Compound  Case  Theory  Remark  Result
amorphous SiO2 with 4.1 OH per nm²  reaction O-H* + Hf(OtBu)4 → O-Hf(OtBu)3* + tBuOH (Hf(OtBu)4 = tetrakis(tert-butoxo)hafnium) at a full inhibitor layer of acetic acid (bound by AcOH + OH* → C2H3O2* + H2O; 3.4 per nm²), 1.45 nm² cell, gas at 10 Pa  transition-state theory on rev-vdW-DF2//r2SCAN+rVV10  not checked against measurements; an unconfirmed saddle; one patch of a glass that a learned potential made; the separated products may be too high; the slab has a lower form; with estimated vibrations  log10 of the net rate per site in s⁻¹ at 150 °C, ignoring competing reactions -5.2; log10 of the net rate per site in s⁻¹ at 250 °C, ignoring competing reactions -5.3; log10 of the net rate per site in s⁻¹ at 350 °C, ignoring competing reactions -5.3
clean Cu(111)  reaction RuO4 → RuO4* (between the inhibitors) at a full inhibitor layer of butylamine (bound by BuNH2 → C4H10N* + ½ H2; 6.1 per nm²), 1.48 nm² cell, gas at 10 Pa  transition-state theory on r2SCAN+rVV10  not checked against measurements; from a constrained structure, not a true saddle; the adsorbed precursor is ionized, so this holds only at about one per cell; the top may be a constrained point on the way into the layer; with estimated vibrations  log10 of the net rate per site in s⁻¹ at 150 °C, ignoring competing reactions -5.6; log10 of the net rate per site in s⁻¹ at 250 °C, ignoring competing reactions -4.5; log10 of the net rate per site in s⁻¹ at 350 °C, ignoring competing reactions -3.6
clean Ru(0001)  reaction [C5H14NSi]* + Hf(OtBu)4 → OtBu* + [C5H14NSi]Hf(OtBu)3* (Hf(OtBu)4 = tetrakis(tert-butoxo)hafnium) at a full inhibitor layer of (dimethylamino)trimethylsilane (bound by SiMe3(NMe2) → SiC5H14N* + ½ H2; 1.9 per nm²), less one molecule per cell,, 1.57 nm² cell, gas at 10 Pa  transition-state theory on r2SCAN+rVV10  not checked against measurements; from a constrained structure, not a true saddle; the final products' energy is unknown; with estimated vibrations  log10 of the net rate per site in s⁻¹ at 150 °C, ignoring competing reactions -22.6; log10 of the net rate per site in s⁻¹ at 250 °C, ignoring competing reactions -19.3; log10 of the net rate per site in s⁻¹ at 350 °C, ignoring competing reactions -17.0
clean W(110)  reaction Mo(C6H6)2 → C12H11Mo* + H* (by C-H scission) at a full inhibitor layer of (dimethylamino)trimethylsilane (bound by SiMe3(NMe2) → SiC5H14N* + ½ H2; 2.0 per nm²), less one molecule per cell,, 1.48 nm² cell, gas at 10 Pa  transition-state theory on optB88-vdW//r2SCAN+rVV10  not checked against measurements; a structure isn't fully relaxed; assumes that the H is carried off; with estimated vibrations  log10 of the net rate per site in s⁻¹ at 150 °C, ignoring competing reactions 4.2; log10 of the net rate per site in s⁻¹ at 250 °C, ignoring competing reactions 4.2; log10 of the net rate per site in s⁻¹ at 350 °C, ignoring competing reactions 4.1
amorphous Al2O3 with 7.2×10¹⁴ OH/cm²  reaction O-H* + Ru(tmm)(CO)3 → O-Ru(CO)3(tmm·H)* (Ru(tmm)(CO)3 = tricarbonyl(trimethylenemethane)ruthenium) at a full inhibitor layer of bis(dimethylamino)dimethylsilane (bound by SiMe2(NMe2)2 + H* → SiC4H12N* + C2H7N; 1.8 per nm²), 1.11 nm² cell, gas at 10 Pa  transition-state theory on r2SCAN+rVV10  not checked against measurements; an unconfirmed saddle; one patch of a glass that a learned potential made; the product can fall back, so it assumes a further step that takes 1 s; the slab has a lower form; with estimated vibrations  log10 of the net rate per site in s⁻¹ at 150 °C, ignoring competing reactions -22.4; log10 of the net rate per site in s⁻¹ at 250 °C, ignoring competing reactions -20.8; log10 of the net rate per site in s⁻¹ at 350 °C, ignoring competing reactions -19.7
amorphous TiO2 with 4.1 OH per nm²  reaction O-H* + Ti(NMe2)4 → O-Ti(NMe2)3* + HNMe2 (Ti(NMe2)4 = tetrakis(dimethylamido)titanium), 1.46 nm² cell, gas at 10 Pa  transition-state theory on optB88-vdW//r2SCAN+rVV10  r2SCAN+rVV10 missed its lab check on sticking probabilities; an upper limit; no saddle was found; one patch of a glass that a learned potential made  log10 of the net rate per site in s⁻¹ at 150 °C, ignoring competing reactions 4.2; log10 of the net rate per site in s⁻¹ at 250 °C, ignoring competing reactions 4.2; log10 of the net rate per site in s⁻¹ at 350 °C, ignoring competing reactions 4.1; log10 of the net rate per site in s⁻¹ at 450 °C, ignoring competing reactions 4.1
amorphous Si3N4 with 4.3 NH2 and 4.3 NH per nm²  reaction N-H* + Ru(PhEt)(Et-chd) → N-Ru(Et-chd)(PhEt·H)* (Ru(PhEt)(Et-chd) = (1-ethyl-1,4-cyclohexadiene)(ethylbenzene)ruthenium) at a full inhibitor layer of acetic acid (bound by AcOH + NH2* → C2H3O2* + NH3; 4.3 per nm²), less one molecule per cell,, 1.16 nm² cell, gas at 10 Pa  transition-state theory on HSE06-D3(BJ)//r2SCAN+rVV10  not checked against measurements; a spectator ligand has slipped on or left its metal; an unconfirmed saddle; crowded by its periodic images; its edge-sharing tetrahedra may be unusually reactive; one patch of a glass that a learned potential made; the product can fall back, so it assumes a further step that takes 1 s; the slab has a lower form; with estimated vibrations  log10 of the net rate per site in s⁻¹ at 150 °C, ignoring competing reactions -28.9; log10 of the net rate per site in s⁻¹ at 250 °C, ignoring competing reactions -26.4; log10 of the net rate per site in s⁻¹ at 350 °C, ignoring competing reactions -24.7
NiAl(110) (clean surface)  reaction aniline → NHPh* + H* (by N-H scission), 0.92 nm² cell, gas at 10 Pa  transition-state theory on optB88-vdW//r2SCAN+rVV10  r2SCAN+rVV10 missed its lab check on sticking probabilities; assumes that the H is carried off  log10 of the net rate per site in s⁻¹ at 150 °C, ignoring competing reactions 1.0; log10 of the net rate per site in s⁻¹ at 250 °C, ignoring competing reactions 0.8; log10 of the net rate per site in s⁻¹ at 350 °C, ignoring competing reactions 0.6; log10 of the net rate per site in s⁻¹ at 450 °C, ignoring competing reactions 0.5
clean Mo(110)  reaction [C6H5N]H* + AlEt3 → [C6H5N]AlEt2* + C2H6 (AlEt3 = triethylaluminium) at a full inhibitor layer of aniline (bound by aniline → C6H6N* + ½ H2; 2.6 per nm²), 1.54 nm² cell, gas at 10 Pa  transition-state theory on rev-vdW-DF2//r2SCAN+rVV10  not checked against measurements; with estimated vibrations  log10 of the net rate per site in s⁻¹ at 150 °C, ignoring competing reactions -4.1; log10 of the net rate per site in s⁻¹ at 250 °C, ignoring competing reactions -3.9; log10 of the net rate per site in s⁻¹ at 350 °C, ignoring competing reactions -3.7
amorphous HfO2 with 6.7 OH per nm²  reaction OH* + HCOOH → O2CH* + H2O, 1.19 nm² cell, gas at 10 Pa  transition-state theory on ωB97M-V//r2SCAN+rVV10  r2SCAN+rVV10 missed its lab check on sticking probabilities; an upper limit; no saddle was found; one patch of a glass that a learned potential made  log10 of the net rate per site in s⁻¹ at 150 °C, ignoring competing reactions 4.6; log10 of the net rate per site in s⁻¹ at 250 °C, ignoring competing reactions 4.5; log10 of the net rate per site in s⁻¹ at 350 °C, ignoring competing reactions 4.5; log10 of the net rate per site in s⁻¹ at 450 °C, ignoring competing reactions 4.5
amorphous WO3 surface bearing 4.1 OH groups per square nanometer, a model of the native oxide on W metal  reaction Hf(NMe2)4 → Hf(NMe2)3* + NMe2* (Hf(NMe2)4 = tetrakis(dimethylamido)hafnium), 1.46 nm² cell, gas at 10 Pa  transition-state theory on HSE06-D3(BJ)//r2SCAN+rVV10  r2SCAN+rVV10 missed its lab check on sticking probabilities; a lower path may exist; one patch of a glass that a learned potential made; the product can fall back, so it assumes a further step that takes 1 s; with estimated vibrations  log10 of the net rate per site in s⁻¹ at 150 °C, ignoring competing reactions 0.3; log10 of the net rate per site in s⁻¹ at 250 °C, ignoring competing reactions -2.8; log10 of the net rate per site in s⁻¹ at 350 °C, ignoring competing reactions -5.4; log10 of the net rate per site in s⁻¹ at 450 °C, ignoring competing reactions -7.2
clean Pt(111)  reaction MoO2Cl2 → MoO2Cl* + Cl* at a full inhibitor layer of trimethoxy(propyl)silane (bound by Si(nPr)(OMe)3 → SiC6H15O3* + ½ H2; 1.8 per nm²), 1.67 nm² cell, gas at 10 Pa  transition-state theory on rev-vdW-DF2//r2SCAN+rVV10  not checked against measurements; from a constrained structure, not a true saddle; the product can fall back, so it assumes a further step that takes 1 s; the top may be a constrained point on the way into the layer; with estimated vibrations  log10 of the net rate per site in s⁻¹ at 250 °C, ignoring competing reactions -5.1; log10 of the net rate per site in s⁻¹ at 400 °C, ignoring competing reactions -6.8; log10 of the net rate per site in s⁻¹ at 550 °C, ignoring competing reactions -7.9
amorphous MoO3 surface bearing 4.1 OH groups per square nanometer, a model of the native oxide on Mo metal  reaction O-H* + Mo(NMe2)4 → O-Mo(NMe2)3* + HNMe2 (Mo(NMe2)4 = tetrakis(dimethylamido)molybdenum), 1.46 nm² cell, gas at 10 Pa  transition-state theory on rev-vdW-DF2//r2SCAN+rVV10  this method missed its lab check on sticking probabilities; a higher saddle may lie on the way; a structure isn't fully relaxed; an unconfirmed saddle; its electronic state is in doubt; one patch of a glass that a learned potential made  log10 of the net rate per site in s⁻¹ at 150 °C, ignoring competing reactions 2.9; log10 of the net rate per site in s⁻¹ at 250 °C, ignoring competing reactions 4.0; log10 of the net rate per site in s⁻¹ at 350 °C, ignoring competing reactions 4.1; log10 of the net rate per site in s⁻¹ at 450 °C, ignoring competing reactions 4.1
amorphous Ta2O5 with 4.7 OH per nm²  reaction C4H10O3P* + H2O → BuPO3H2 + OH* at a full inhibitor layer of butylphosphonic acid (bound by BuPO3H2 + OH* → PC4H10O3* + H2O; 4.7 per nm²), 1.27 nm² cell, gas at 10 Pa  transition-state theory on r2SCAN+rVV10  this method missed its lab check on layers' densities and losses; a higher saddle may lie on the way; no saddle was found; one patch of a glass that a learned potential made; the barrier from the intact adsorbed state is unknown; the loss may only thin the layer; the reference surface relaxed to a lower form; the slab has a lower form  log10 of the net rate per site in s⁻¹ at 150 °C, ignoring competing reactions -7.9; log10 of the net rate per site in s⁻¹ at 250 °C, ignoring competing reactions -4.6; log10 of the net rate per site in s⁻¹ at 350 °C, ignoring competing reactions -2.3; log10 of the net rate per site in s⁻¹ at 450 °C, ignoring competing reactions -0.7
bare TiN(100)  reaction Ru(EtCp)2 → C14H17Ru* + H* (by C-H scission, on the surface's metal atoms; Ru(EtCp)2 = bis(ethylcyclopentadienyl)ruthenium) at a full inhibitor layer of N,N-dimethylaniline (bound by PhNMe2 → C8H10N* + ½ H2; 2.2 per nm²), less one molecule per cell,, 1.78 nm² cell, gas at 10 Pa  transition-state theory on rev-vdW-DF2//r2SCAN+rVV10  not checked against measurements; a higher saddle may lie on the way; an unconfirmed saddle; assumes that the H is carried off; its electronic state is in doubt; with estimated vibrations  log10 of the net rate per site in s⁻¹ at 150 °C, ignoring competing reactions -16.8; log10 of the net rate per site in s⁻¹ at 250 °C, ignoring competing reactions -13.8; log10 of the net rate per site in s⁻¹ at 350 °C, ignoring competing reactions -11.7
bare Ge(100), with buckled dimers (p(2×2))  reaction Ge2H6 → GeH2(GeH3)* + H*, 1.28 nm² cell, gas at 10 Pa  transition-state theory on HSE06-D3(BJ)//r2SCAN+rVV10  r2SCAN+rVV10 missed its lab check on sticking probabilities; a lower path may exist; the product can fall back, so it assumes a further step that takes 1 s; with estimated vibrations  log10 of the net rate per site in s⁻¹ at 150 °C, ignoring competing reactions 3.5; log10 of the net rate per site in s⁻¹ at 250 °C, ignoring competing reactions 3.2; log10 of the net rate per site in s⁻¹ at 350 °C, ignoring competing reactions 2.7; log10 of the net rate per site in s⁻¹ at 450 °C, ignoring competing reactions 1.1
clean p(2×2)-reconstructed Si(100) surface with asymmetric dimers  reaction GeH4 → GeH3* + H*, 1.18 nm² cell, gas at 10 Pa  transition-state theory on HSE06-D3(BJ)//r2SCAN+rVV10  r2SCAN+rVV10 missed its lab check on sticking probabilities; a lower path may exist  log10 of the net rate per site in s⁻¹ at 150 °C, ignoring competing reactions 3.6; log10 of the net rate per site in s⁻¹ at 250 °C, ignoring competing reactions 3.2; log10 of the net rate per site in s⁻¹ at 350 °C, ignoring competing reactions 3.0; log10 of the net rate per site in s⁻¹ at 450 °C, ignoring competing reactions 2.9